wurtzite gallium nitride, substitutional Fe impurity at the Ga site adjacent to a substitutional Al impurity at the Ga site, charge 0, spin 5/2, about C1 symmetry, nucleus: Ga with 4 N at 1.94 to 1.95 Å, 3.18 Å from the atom with the most spin, the higher in isotropic coupling's size of 2 such by DD-PBE0 on HSE06 geometries (remark: the isotropic part lacks core polarization) -> A_iso(⁶⁹Ga) 7.28 MHz, ⁶⁹Ga anisotropic hyperfine parameter b (A∥ = a + 2b) 0.99 MHz
β-Ga2O3 in C2/m, Ge on Ga's site next to N on O's site, charge +1, spin 1/2, on the Ga site with 4 O at a mean 1.84 Å and the O site with 3 Ga at a mean 1.87 Å, about C1 symmetry, nucleus: Ga with 4 O at 1.82 to 1.87 Å, 3.39 Å from the atom with the most spin by HSE (remark: the isotropic part lacks core polarization) -> A_iso(⁶⁹Ga) -7.79 MHz, ⁶⁹Ga anisotropic hyperfine parameter b (A∥ = a + 2b) 0.40 MHz
zinc-blende gallium arsenide in F-43m, #216, interstitial H atom adjacent to a substitutional N impurity at the As site, charge 0, spin 1/2, about C3v symmetry, nucleus: Ga with 4 As at 2.44 to 2.45 Å, 3.9 Å from the atom with the most spin, mean of 3 alike by PBEsol on HSE06 geometries (remark: the isotropic part lacks core polarization) -> A_iso(⁶⁹Ga) 124 MHz, ⁶⁹Ga anisotropic hyperfine parameter b (A∥ = a + 2b) 4.91 MHz
zinc-blende GaP in F-43m, Sn on P's site, charge +1, spin 1, about C3v symmetry, nucleus: Ga with 3 P at 2.35 Å and 1 Sn at 2.53 Å, 2.53 Å from the atom with the most spin by r2SCAN on HSE06 geometries (remark: the ground state is unsure; rough, as it's sensitive to the k-mesh; the isotropic part lacks core polarization; in a test radical the isotropic part was over 25% off the all-electron value) -> A_iso(⁶⁹Ga) -39.8 MHz, ⁶⁹Ga anisotropic hyperfine parameter b (A∥ = a + 2b) -1.85 MHz